Simulation summary

compound & symmetry & functional & volume [Å³/atom] \\
\hline
Cu2Ni15Ca2 & R-3m, No. 166 & r2SCAN & 12.4 \\